Simulation summary

Formula, Space group, System, Functional, Remark, Result
the reaction 15 AlH3(N(CH3)3)(g) + 2 IrF6(g) → Ir2Al9(s) + 6 AlHF2(g) + 15 N(CH3)3(g) + 39/2 H2(g), -, -, ωB97M(2) with measured sublimation enthalpies and rev-vdW-DF2's formation energy of the solid, the same calculation in ωB97M-V missed its lab check, ΔH_rxn(298 K) -31.02 eV
"methylated amorphous SiO2 as a model for SiOCH, with 2.8 Si–CH3 nm⁻² and 1.4 OH nm⁻²", -, "reaction [C2H3O2]* + CoCp2 → C5H5* + [C2H3O2]Co(C5H5) (CoCp2 = bis(cyclopentadienyl)cobalt) at a full inhibitor layer of acetic acid (bound by AcOH + OH* → C2H3O2* + H2O; 0.7 per nm²), 1.45 nm² cell", HSE06-D3(BJ)//r2SCAN+rVV10, not checked against measurements; one patch of a glass that a learned potential made; the by-product is still bonded; the slab may have a lower form, ΔE (separated reactants → intermediate with by-product still attached) 1.16 eV
electron-attachment-induced fragmentation of vapor-phase HfH2F2 into HfHF2⁻ and neutral H, -, -, CCSD(T)//ωB97X-D3(BJ), not checked against measurements, thermochemical reaction threshold ΔE(0 K) 2.43 eV
bare Mo(110), -, "reaction SiMe2(nOct)(NMe2) → C12H28NSi* + H* (by C-H scission; SiMe2(nOct)(NMe2) = (dimethylamino)dimethyl(octyl)silane), 1.54 nm² cell", rev-vdW-DF2//r2SCAN+rVV10, r2SCAN+rVV10 missed its lab check on barriers; crowded by its periodic images, activation barrier relative to the adsorbed state 0.47 eV; E_TS − E(separated reactants) -1.35 eV
NiO(100) at zero adsorbate coverage, -, "etch step Br2(g) → 2 Br (each on 1 Ni) (Br2 breaking its Br-Br bond), 1.38 nm² cell", r2SCAN+rVV10, not checked against measurements; a structure isn't fully relaxed; no Hubbard U, "energy of reaction, separated reactants to product -1.46 eV"
gas-phase reaction Hf(SH)4 → Hf(SH)3 + SH, -, -, a collision-limit estimate on CCSD(T)//PBE0-D3(BJ), not checked against measurements, log10 of the upper-bound first-order rate constant (s⁻¹) in the high-pressure limit at 200 °C -25.1; log10 of the upper-bound first-order rate constant (s⁻¹) in the high-pressure limit at 300 °C -17.5; log10 of the upper-bound first-order rate constant (s⁻¹) in the high-pressure limit at 400 °C -12.2
C14 Laves phase ZrRe2, -, r2SCAN structure, LAK, -, areal ballistic conductance for transport normal to the (0001) plane 0.665 ×10¹⁵ S/m²; areal ballistic conductance for transport normal to the (10-10) plane 0.605 ×10¹⁵ S/m²; areal ballistic conductance for transport normal to the (11-20) plane 0.614 ×10¹⁵ S/m²; areal ballistic conductance for transport normal to the (10-11) plane 0.638 ×10¹⁵ S/m²
"α-Al2O3(0001), hydroxylated, 15.3 bridging OH groups/nm²", -, "reaction Ru(chd)(CO)3 → Ru(chd)(CO)2* + CO (neutral ligand's displacement; chd = 1,3-cyclohexadiene), 1.37 nm² cell", r2SCAN+rVV10, not checked against measurements; a higher saddle may lie on the way; a lower path may exist; the saddle may be that of another motion, "E_a from the adsorbed state 1.96 eV; saddle-point energy relative to the separated reactants 1.19 eV; reverse reaction barrier relative to the adsorbed product state 0.18 eV; ΔE‡_overall, largest rise from any state to a subsequent one, desorption step included 2.03 eV"
electron-attachment-induced fragmentation of vapor-phase AlBr2I into AlBrI⁻ and neutral Br, -, -, r2SCAN-D4//ωB97X-D3(BJ), not checked against measurements, thermochemical reaction threshold ΔE(0 K) 1.76 eV
otherwise H-covered Si(110), -, "reaction Si2H6(g) → Si2H5* + H* (dissociative adsorption) at two bonded surface atoms (bare Si and bare Si), 1.25 nm² cell", HSE06-D3(BJ)//r2SCAN+rVV10 with a CCSD(T) cluster correction, r2SCAN+rVV10 missed its lab check on barriers, "E_a from the adsorbed state 0.40 eV; saddle-point energy relative to the separated reactants -0.11 eV; backward reaction barrier 2.37 eV; E_a,overall (largest energy increase from any state to a later one) 0.40 eV"
pristine Pd(111) surface, -, "etch step CH3F(g) → CH3 (on 1 Pd) + F (on 3 Pd) (CH3F breaking its C-F bond), 1.05 nm² cell", r2SCAN+rVV10, not checked against measurements; r2SCAN+rVV10's magnetism here may be an artefact, "adsorption energy before reaction (negative if bound) -0.35 eV; energy of reaction, separated reactants to product -0.32 eV"
"a-InGaZnO4 (low density, 4.75 g/cc)", -, "Ga atom (neighbours O at 1.82, 1.83, 1.85 and 1.88 Å; nearest metal Ga at 2.85 Å; 4.77 Å from the defect) at an O vacancy holding one H (charge 0; as H on metal; the missing O was bonded to 2 In and 1 Ga; nearest metals Ga at 1.7 Å, In at 2.7 Å, Zn at 3.3 Å, Ga at 3.3 Å and In at 3.4 Å)", LAK on r2SCAN geometries, not checked against measurements; a learned potential made the glass; the isotropic part lacks core polarization, Fermi contact term of the ⁶⁹Ga nucleus 43.0 MHz; ⁶⁹Ga hyperfine tensor principal component with the smallest absolute value 40.8 MHz; intermediate-magnitude principal value of the ⁶⁹Ga hyperfine tensor 41.2 MHz; ⁶⁹Ga hyperfine principal value (largest in magnitude) 47.1 MHz
monoclinic (P21/c) Hf0.5Zr0.5O2, -, "clamped to the polar phase's (101) plane at -1% biaxial strain, in its own lowest orientation, one quasi-random Hf16Zr16O64 cell", r2SCAN+rVV10, the monoclinic phase is strongly distorted, "cell volume normalized per cation site 35.29 Å³; (σ_xx + σ_yy)/2 with z along the plane normal, tensile positive 1.2 GPa"
Sc at the Σ9 (221)[1-10] symmetric tilt grain boundary in fcc Cu, -, "substituting for Cu, 2.61 solute atoms per nm²", r²SCAN, the solute changed the boundary's structure, minimum Sc–Cu separation 2.47 Å; QTAIM (Bader) atomic charge of the Sc solute 1.58 e; normal expansion relative to the clean grain boundary 0.17 Å
amorphous Si3N4 with 4.3 NH2 and 4.3 NH per nm², -, "dicarbonyl(methylcyclopentadienyl)(nitrosyl)molybdenum adsorbed on a full inhibitor layer of acetylacetone (enol) (bound by Hacac + NH2* → C5H7O2* + NH3; 3.4 per nm²), less one molecule per cell,, 1.16 nm² cell", ωB97M-V//r2SCAN+rVV10, not checked against measurements; one patch of a glass that a learned potential made; the slab has a lower form, "adsorption energy of the intact molecule, negative when bound -0.94 eV"
the reaction Nb(CH3O)2* + H* → Nb(CH3O)* + CH3OH* on Si-terminated NbSi2(10-12), -, -, harmonic transition-state theory on r2SCAN+rVV10//rev-vdW-DF2, "the same calculation in rev-vdW-DF2 missed its lab check on barriers; a lower path, on which other bonds change too, may exist; only an estimate, as no saddle converged", "200 °C forward rate constant per site at unit coverages, log10(k/s⁻¹) -10.5; 300 °C forward rate constant per site at unit coverages, log10(k/s⁻¹) -6.4; 400 °C forward rate constant per site at unit coverages, log10(k/s⁻¹) -3.5; log10 of the reverse rate coefficient in s⁻¹ per surface site at 300 °C, for unit coverages of the reacting species 2.9"
In-Ga-O in the amorphous phase (In:Ga at. ratio 1:5), -, "In atom (bonded to 5 O; 3.04 Å from the defect) at an O vacancy holding one H (charge +1; as H on metal; the missing O was bonded to 3 Ga; nearest metals Ga at 1.9 Å, Ga at 2.1 Å, Ga at 2.3 Å, In at 3.0 Å and Ga at 3.4 Å)", r²SCAN, "such values missed their lab check, which had only other elements; a learned potential made the glass", ¹¹⁵In NQCC (C_Q) -173 MHz; η_Q 0.61
monoclinic ZrO2(-111) hydroxylated to 4.5 bridged OH groups/nm², -, "Si atom (in C4H12NSi; bonded to 2 H and N, and to O of the surface) of the adsorbed product of the step O-H* + SiH2(NEt2)2 → O-SiH2(NEt2)* + HNEt2, coverage 0.75 per nm²", HSE06 ΔSCF on r2SCAN+rVV10 geometries, not checked against measurements; the product may have lower forms, core-level Si 2p3/2 binding-energy shift (relative to Si bonded to 2 H and 2 N in gaseous SiH2(NEt2)2) 0.01 eV
Rh2Si, Pnma, "(110) surface, outer planes as cut: Rh/Si/Si/Rh at depths of 0.0/0.2/0.4/0.6 Å, axes: 5.5 × 3.9 × 7.4 Å", RPBE//rev-vdW-DF2, not checked against measurements, specific surface energy (at mid-range chemical potentials) 1.84 J/m2
gas-phase reaction Al(CH3CH(CH2)CH3)F2 → Al(CH3CH(CH2)CH3)F + F, -, -, optB88-vdW//PBE0-D3(BJ), not checked against measurements, molar enthalpy of reaction at 298 K 657.4 kJ/mol
N on O's site in amorphous In-Ga oxide (In:Ga = 2:1), -, "at an O site originally bonded to Ga at 1.85 Å, Ga at 1.87 Å, In at 2.30 Å, Fermi level at the conduction band minimum, against ½N2 and ½O2", HSE, "a learned potential made the glass; not checked against measurements, and a related check on crystals missed; one site in one model; may include the glass's own relaxation", ΔE_f (charge +1) 5.14 eV; ΔE_f (charge -1) 4.19 eV
reaction AsF4⁺(g) → AsF3(g) + F⁺(g), -, -, ωB97M-V//ωB97X-D3(BJ), "not checked against measurements; unsure, as CCSD(T) disagrees", dissociation energy at 0 K 9.34 eV
CH2C(CH)O adsorbed on Ru(10-15), -, -, RPBE//rev-vdW-DF2, the same calculation in rev-vdW-DF2 missed its lab check, "ΔE_f (vs. CH4(g), H2O(g), H2(g)) 3.59 eV"
gaseous NCl3, -, name: nitrogen trichloride, CCSD(T)//ωB97X-D3(BJ), not checked against measurements, adiabatic ionization potential 9.69 eV; vertical EA 0.92 eV; adiabatic electron affinity with substantial bond lengthening in the anion 2.30 eV; VDE of the anion (substantial bond elongation) 3.58 eV